Computed values

intact Si-O bond near the Si$_4$O$_5$N$_2$/Si interface on the (001) face, 1.4 Å into the amorphous Si4O5N2 from interface 1, total charge 0, reaction: among the atoms of Si-O + H2, a step that breaks H-H and forms Si-H and O-H / HSE06 + transition-state theory with a kT/h prefactor (remark: one path at one site in one model; a more direct path may be much lower; the products have a lower arrangement; not checked against measurements) / log10 of the ZPE-corrected reverse rate constant in s⁻¹ at 125 °C -0.6 / log10 of the ZPE-corrected reverse rate constant in s⁻¹ at 400 °C 5.2
near-interface V_S, amorphous HfO$_2$ on 1L MoS$_2$, 1.5 Å into the monolayer MoS2 from interface 2, total charge +1, reaction: H in the S vacancy → the vacancy + H on a nearby anion / HSE06+D3(BJ) + transition-state theory with a kT/h prefactor (remark: one path at one site in one model; the products have a lower arrangement; not checked against measurements) / log10 of the ZPE-corrected reverse rate constant in s⁻¹ at 125 °C -17.5 / log10 of the ZPE-corrected reverse rate constant in s⁻¹ at 400 °C -4.8
Ge dangling bond with two Ge and one O back bonds near the Ge(001)/SiO$_2$ interface, 0.6 Å into the Ge from interface 1, total charge 0, reaction: Ge• + NH3 → Ge-NH2 + H / HISS + transition-state theory with a kT/h prefactor (remark: one path at one site in one model; the bonds that change differ from those named; the released atom ends up bonded, not free; not checked against measurements) / log10 of the ZPE-corrected reverse rate constant in s⁻¹ at 125 °C 9.3 / log10 of the ZPE-corrected reverse rate constant in s⁻¹ at 400 °C 11.0
unsaturated Ga bond with As_2O back-bonds near the interface of Al$_2$O$_3$ on cation-terminated In$_{0.5}$Ga$_{0.5}$As(001), 0.5 Å into the In0.5Ga0.5As from interface 1, the upper cation-terminated (001) face of In0.5Ga0.5As against Al2O3, total charge 0, reaction: among the atoms of Ga• + NH3, a step that breaks N-H and forms Ga-H and Al-O / HISS + transition-state theory with a kT/h prefactor (remark: one path at one site in one model; a more direct path may be much lower; an end point may not be fully relaxed; the path dips below its end; the products have a lower arrangement; not checked against measurements) / log10 of the ZPE-corrected reverse rate constant in s⁻¹ at 125 °C 9.4 / log10 of the ZPE-corrected reverse rate constant in s⁻¹ at 400 °C 11.0